Computed values

crystal	space group	theory	remark	energy of mixing ΔE_mix (reference states: Ba2LaTaO6 and Sr2LaTaO6, both in space group C2/m) [meV atom⁻¹]
BaSrLaTaO6	Cm, #8	r2SCAN	doubtful: the cell and its end members may not have kept one structure	5.378